Simulation summary

Ag2In2S3Te [C2] by PBEsol -> polycrystalline shear modulus in the Voigt-Reuss-Hill approximation 15.37 GPa, modulus of elasticity (Hill average) 42.24 GPa, ν$_{H}$ 0.375